Calculated properties

compound  space group  system  method  result
NV2  I4_1/amd  -  LDA  density of states within about 0.2 eV of the Fermi level 0.864 states/eV per atom
MgZrBi2  R-3m  -  rSCAN  density of states within about 0.2 eV of the Fermi level 0.341 states/eV per atom; mean Fermi velocity 5.287 10⁵ m/s
LiMn2NaO4  P2/m  in the NaLiCo2O4 lattice  PBE  density of states within about 0.2 eV of the Fermi level 0.398 states/eV per atom; spin polarisation near the Fermi level -75.61 %; largest spin moment on one atom 3.411 μB
SSnTe  P-6m2  -  PBE+D3(BJ)  density of states within about 0.2 eV of the Fermi level 0.425 states/eV per atom